We ran DFT-PBE on mullite-type Bi<sub>2</sub>Al<sub>4</sub>O<sub>9</sub> (+1% biaxial strain in the (001) plane) and found that its E<sub>strain</sub> is 1.683 meV atom⁻¹ and its avg. in-plane stress (+ = tension) is 2.178 GPa.

We ran PET-OMat-S (machine-learned potential) on monoclinic potassium chromium trifluoride (-1.6% biaxial strain in the (001) plane) and found that its E<sub>strain</sub> is 2.726 meV atom⁻¹ and its avg. in-plane stress (+ = tension) is -1.813 GPa.

We ran DFT (LDA) on SnSi<sub>5</sub> [P3m1] (+2.4% biaxial strain in the (0001) plane) and found that its E<sub>strain</sub> is 13.44 meV atom⁻¹ and its avg. in-plane stress (+ = tension) is 4.090 GPa.

When HfSiSe [P4/nmm] (-1% biaxial strain in the (001) plane) is calculated with DFT (r2SCAN) (remark: doubtful), the E<sub>strain</sub> is -2.725 meV atom⁻¹.

We ran PET-OMAD-S (machine-learned potential) on wurtzite InSb [P63mc] (-2% biaxial strain in the (0001) plane) and found that its E<sub>strain</sub> is 7.087 meV atom⁻¹ and its avg. in-plane stress (+ = tension) is -1.699 GPa.

We ran rigid-ion Morse (force field) on SnGeSi<sub>2</sub>O<sub>8</sub> [Pmmm] (+0.5% uniaxial strain along [010]) and found that its E<sub>strain</sub> is 0.243 meV atom⁻¹ and its uniaxial stress σ (positive in tension) is 1.625 GPa.

We ran DFT-PBEsol on NaCl-type silver chloride (+1.5% uniaxial strain along [110]) and found that its E<sub>strain</sub> is 0.222 meV atom⁻¹ and its uniaxial stress σ (positive in tension) is 0.250 GPa.

We ran EAM (force field) on TiTaWCo9 [P3m1] (+2.4% uniaxial strain along [0001]) and found that its E<sub>strain</sub> is 5.812 meV atom⁻¹ and its uniaxial stress σ (positive in tension) is 6.236 GPa.